Computed values

r2SCAN gives hafnium at the scandium position in tetragonal Ge2 Ni2 Sc1 (I4/mmm, #139) (1 in every 5 substituted) a lattice parameter a of 3.874 angstrom, a c-axis lattice parameter of 9.839 angstrom, an average distance from the dopant site to its 16 nearest neighbors of 3.054 angstrom and a per-atom volume change ΔV/V_0 of -0.771 %.

rev-vdW-DF2 gives cubic Ir1 La2 Pd1 (Fm-3m, #225) (remark: doubtful: it includes the strain energy of another functional's geometry) an E_f of -0.7 eV/atom.

rev-vdW-DF2 gives Sc substituting for Ta in 2H-TaSe2 (P63/mmc) (1 in 8) a substitution energy of -1.0 eV.

r2SCAN gives Al substituting for B in β-WB (Cmcm) (1 in 14) a lattice parameter a of 3.184 angstrom, a unit-cell parameter b of 8.521 angstrom, a c-axis lattice parameter of 3.148 angstrom, an average distance from the dopant site to its 2 nearest neighbors of 2.094 angstrom and a per-atom volume change ΔV/V_0 of 3.225 %.

PBEsol predicts that yttrium at the scandium position in tetragonal Co2 Sc1 Ti1 (P4/mmm, #123) (1 in every 8 substituted) has a substitution energy of 0.8 eV.

PBEsol predicts that the (100) surface plane of orthorhombic Br2 Cl1 Tl3 (Immm, #71) (11.5 Å thick layer) has an EA of 3.4 eV.

r2SCAN gives Se substituting for C in Ti2GaC MAX phase (P63/mmc) (1 in 8) an electronic DOS in a window of about ±0.4 eV centered on the Fermi energy of 0.407 states/eV per atom.

DD-RSH-CAM predicts that a neutral titanium interstitial in cubic Hf3 O8 Ti1 (P-43m, #215) (24 atoms/cell) has a theoretical widest band gap in the vicinity of the Fermi level of 3.445 eV and a theoretical HOMO-LUMO gap of 1.775 eV.

r²SCAN+SOC gives La substituting for Sr in SrMgPt2Zn (I-4m2) (1 in 5) an electronic DOS in a window of about ±0.4 eV centered on the Fermi energy of 0.368 states/eV per atom.

PBEsol+D3(BJ) gives the (110) surface plane of cubic Li2 O1 (Fm-3m, #225) (8.1 Å thick layer) an E_vac − E_VBM of 4.9 eV.

HISS+SOC gives the (001) surface plane of monoclinic Al1 Bi1 Te3 (P2_1/m, #11) (21.4 Å thick layer) an EA of 4.3 eV.

r²SCAN+SOC gives antimony at the bismuth position in trigonal Bi1 Ni1 Te1 (P3m1, #156) (1 in every 9 substituted) an electronic DOS in a window of about ±0.4 eV centered on the Fermi energy of 0.428 states/eV per atom.

HSE06+D3(BJ) gives monoclinic Hf1 Nb1 Te6 Ti1 (Cm, #8) a theoretical bandgap energy of 0.0 eV.

PET-OMat-S+D3(BJ) (machine-learned potential) gives the (100) surface plane of tetragonal As1 Ba1 Cu1 (I4_1md, #109) (6.6 Å thick layer) an E_surf of 1.1 J m⁻².

r2SCAN predicts that Zr3Ta3Si2Ge (P-62m) has a V/N of 18 Å³/atom.

PBEsol gives the (100) surface of TiNb4 (C2/m) (13.4 Å film) a theoretical bandgap energy of 0.0 eV.

HSE06 predicts that the (001) surface plane of monoclinic Ag2 Pd3 Sn1 (P2/m, #10) (6.9 Å thick layer) has a work function Φ of 4.5 eV.

r2SCAN gives tetragonal As1 Cr6 N2 P1 (I-42m, #121) (remark: doubtful) a Voigt–Reuss–Hill shear modulus of 85.05 GPa, a Young's modulus (Voigt–Reuss–Hill average) of 219.7 GPa, a highest phonon frequency at q = 0 for the cell used in the calculation of 630.0 cm^-1, an E_mix (ref. Cr3NAs and Cr3NP, both I4/mcm) of -0.367 meV per atom, a Voigt-Reuss-Hill Poisson ratio ν_VRH of 0.291 and an aggregate compressional wave velocity V_P of 6.564 km/s.

HSEsol predicts that the (11-20) surface of Mg2CdHgSe4 (P3m1) (6.4 Å film) has an E_vac − E_VBM of 6.4 eV.

r2SCAN predicts that a neutral silicon interstitial in monoclinic C1 Ge10 Si1 (Cm, #8) (36 atoms/cell) has a maximum host-atom displacement Δr_max of 2.535 angstrom.

MACE-MPA-0 (machine-learned potential) gives rhombohedral Nb4 W3 (R-3m, #166) (remark: without LO-TO splitting) a maximum zone-center phonon frequency (no LO-TO splitting) of 241 cm^-1.

PBEsol gives sulfur at the nitrogen position (next to 3 Ti and 3 Zr) in rhombohedral N4 Ti2 V1 Zr1 (R-3m, #166) (1 in every 16 substituted) an electronic DOS in a window of about ±0.4 eV centered on the Fermi energy of 0.479 states/eV per atom, a spin polarization near E_F of 0.11 %, a net spin magnetic moment per cell of 0.211 μB and a largest single-site spin moment (m_max) of 0.619 μB.

HSE06 predicts that tetragonal Ge2 Si2 Ta1 W1 (P4/mmm, #123) (remark: doubtful: it includes the strain energy of another functional's geometry) has an E_f of -0.2 eV/atom.

r2SCAN predicts that the (11-20) surface plane of trigonal Au2 La1 Mg1 Zn2 (P-3m1, #164) (6.7 Å thick layer) has an electronic DOS in a window of about ±0.2 eV centered on the Fermi energy of 0.622 states/eV per atom.

r2SCAN gives carbon at the nitrogen position (site 3 of 3) in orthorhombic Al1 Mg2 N4 Ta1 (Pmn2_1, #31) (1 in every 16 substituted) a lattice parameter a of 6.621 angstrom, a unit-cell parameter b of 5.857 angstrom, a c-axis lattice parameter of 5.144 angstrom, an average distance from the dopant site to its 4 nearest neighbors of 2.110 angstrom and a per-atom volume change ΔV/V_0 of 1.107 %.

MACE-MPA-0 (machine-learned potential) gives In2Bi2S2SeTe3 (Imm2) (remark: doubtful: the cell and its end members may not have kept one structure) an E_mix (ref. In4S2SeTe3 and Bi4S2SeTe3, both Imm2) of 4.503 meV per atom.

rMS-RPBEl predicts that the (100) surface plane of tetragonal Al2 Cu1 La1 Ni1 (P4/nmm, #129) (8.4 Å thick layer) has a theoretical bandgap energy of 0.0 eV.

PET-MAD-S 1.6 (machine-learned potential) predicts that monoclinic C3 Si2 Sn3 (Cm, #8) has a Voigt–Reuss–Hill shear modulus of 75.30 GPa, a Young's modulus (Voigt–Reuss–Hill average) of 187.0 GPa, a highest phonon frequency at q = 0 for the cell used in the calculation of 705.6 cm^-1, a Voigt-Reuss-Hill Poisson ratio ν_VRH of 0.242, a H_V (empirical estimate) of 11.37 GPa and an aggregate compressional wave velocity V_P of 6.299 km/s.

MVS predicts that CaPd3Ge2 (P63/mmc) has an electronic DOS in a window of about ±0.4 eV centered on the Fermi energy of 0.430 states/eV per atom.

LDA+SOC gives FePd2Pt2 (Cm) an electronic DOS in a window of about ±0.4 eV centered on the Fermi energy of 1.187 states/eV per atom, a largest single-site spin moment (m_max) of 3.033 μB and a largest absolute orbital contribution to an atom's magnetic moment of 0.060 μB.

r²SCAN+rVV10 gives tetragonal Al3 Cu2 Ni1 (P4/mmm, #123) an E_f of -0.4 eV/atom.

HSE06 predicts that a neutral scandium antisite on the aluminum site in tetragonal Al1 N4 Sc1 Y2 (I-4, #82) (40 atoms/cell) has a theoretical widest band gap in the vicinity of the Fermi level of 3.201 eV and a theoretical HOMO-LUMO gap of 3.201 eV.